| Formula | System | Theory | Remark | Result |
|---|---|---|---|---|
| gas-phase reaction Al(EtCp)Cl2 → AlHCl2 + cyclo[C(CHCH3)CHCHCHCH] | - | CCSD(T)//PBE0-D3(BJ) | not checked against measurements | ΔH_298K of reaction 178.1 kJ mol⁻¹ |
| the gas-phase reaction Si(CH3)2(N(CH3)2)2 + SiH(OSiH3)3 → Si(CH3)2(N(CH3)2)(Si(OSiH3)3) + HN(CH3)2 | second reactant: a molecular model of a hydride; surface modeled: silica | PW6B95-D3(BJ)//ωB97X-D3(BJ) | not checked against measurements | 298 K reaction enthalpy 71.0 kJ mol⁻¹ |